Computed values

Task: estimate the DFT (PBEsol) result for the Hf_Sr defect in Cu2O3Sr (Cmmm) (substituted fraction x = 1/6).
Answer: density of states within about 0.4 eV of the Fermi level 0.326 states/eV per atom

Task: estimate the HISS+SOC result for Au4CaPd2 (I4/mmm).
Answer: density of states within about 0.4 eV of the Fermi level 0.234 states/eV per atom

Q: What does DFT (PBEsol) give for a (1 0 0) slab of Cu6Ni5 (C2/m) (12.2 Å thick film)?
A: The surface energy is 2.62 J/m².

Task: estimate the DFT-LDA result for the Al_Si defect in tribarium silicate (Ba3SiO5) (P-43m) (substituted fraction x = 1/4).
Answer: net spin moment of the cell 1 μB and largest spin moment on one atom 0.170 μB

Q: What does SG4 give for Ga2S2Te (I41md)?
A: The shear modulus (Hill average) is 19.77 GPa, the Young's modulus (Hill average) is 47.49 GPa, the elastic constant C11 is 56.99 GPa, the elastic constant C12 is 12.37 GPa, the elastic constant C13 is 12.13 GPa and the elastic constant C33 is 51.25 GPa.

Q: What does rev-vdW-DF2 give for HfS6SnTi (Cm)?
A: The volume is 21.6 Å³ per atom.

Task: estimate the r2SCAN meta-GGA result for BiScSe4Tl2 (P2/m).
Answer: lattice constant a 7.185 Å, lattice constant b 4.110 Å and lattice constant c 8.009 Å

Task: estimate the HSE06 hybrid DFT result for the (100) surface of In2Se5 (I4/m) (7.3 Å film).
Answer: ionization potential 6.55 eV

Task: estimate the r2SCAN meta-GGA result for a (1 1 0) slab of Al2AsBi (I-42d) (6.4 Å thick film).
Answer: calculated smallest direct gap 0.286 eV

Task: estimate the DFT (PBEsol) result for the (10-10) surface of Zr2V3Ru (P63/mmc) (9.0 Å film).
Answer: density of states within about 0.2 eV of the Fermi level 1.318 states/eV per atom

Q: What does r2SCAN meta-GGA give for a (1 0 0) slab of Ge2SiSn3 (I-4m2) (H-terminated 4.3 Å slab)?
A: The surface energy relative to the bulk and H2 molecules is 0.373 J/m².

Q: What does r2SCAN meta-GGA give for Fe4Mn2Ni3Pt3 (P4mm)?
A: The density of states within about 0.4 eV of the Fermi level is 0.661 states/eV per atom, the spin polarisation near the Fermi level is -56.41 %, the shear modulus (Hill average) is 75.57 GPa, the Young's modulus (Hill average) is 198.8 GPa, the elastic constant C11 is 289.4 GPa and the elastic constant C12 is 80.11 GPa.

Q: What does DFT (PBEsol) give for the Ir_Mn defect in Heusler Co2GeMn (Ir doping level: 25%)?
A: The density of states within about 0.4 eV of the Fermi level is 0.598 states/eV per atom, the spin polarisation near the Fermi level is 1.89 %, the net spin moment of the cell is 18.61 μB and the largest spin moment on one atom is 3.073 μB.

Q: What does HSE06 hybrid DFT give for AsHf4P15Zr12 (I4/mmm)?
A: The density of states within about 0.4 eV of the Fermi level is 0.373 states/eV per atom.

Task: estimate the r2SCAN meta-GGA result for CaF6NiRb2 (Fm-3m).
Answer: calculated widest gap near the Fermi level 3.575 eV and calculated gap between filled and empty levels 3.575 eV

Task: estimate the HSE06 hybrid DFT result for Al3CuLa3Si2 (P31m).
Answer: density of states within about 0.4 eV of the Fermi level 0.365 states/eV per atom

Q: What does HISS give for a film with its surfaces parallel to the (100) planes of copper niobate (CuNb2O6) (~11 Å thick, indexed on the ordered crystal's axes, outermost O replaced by Se) (remark: doubtful: this k-mesh is coarse for a metal)?
A: The work function is 5.48 eV.

Task: estimate the EAM (force field) result for Al6CuNiTi4 (P-3m1) (remark: doubtful: it relaxed to a cell whose proportions differ from the given one's by over 8%).
Answer: transverse speed of sound in a polycrystal 2.367 km/s and elastic Debye temperature 315.0 K

Task: estimate the HSE06 hybrid DFT result for a (1 0 0) slab of AgCu2Ni (I4/mmm) (9.3 Å thick film).
Answer: work function 4.47 eV

Task: estimate the r2SCAN meta-GGA result for MgRu5Y6 (C2/m).
Answer: density of states within about 0.4 eV of the Fermi level 0.582 states/eV per atom

Task: estimate the r2SCAN meta-GGA result for a (1 0 0) slab of Ge3NiSr (I4mm) (4.3 Å thick film).
Answer: surface energy 0.83 J/m²

Task: estimate the DFT (PBEsol) result for the neutral V_H defect in Fr2H6Pd (Fm-3m) (relative to the pure elements, supercell of 36 atoms).
Answer: formation energy 1.03 eV

Q: What does HSE06 hybrid DFT give for a (11-20) slab of AsC2Hf4Sb (P-6m2) (8.4 Å thick film)?
A: The density of states within about 0.2 eV of the Fermi level is 0.276 states/eV per atom.

Task: estimate the r2SCAN meta-GGA result for a neutral N interstitial in Sc4InGaN2 (P-6m2) (32-atom cell).
Answer: density of states within about 0.4 eV of the Fermi level 0.423 states/eV per atom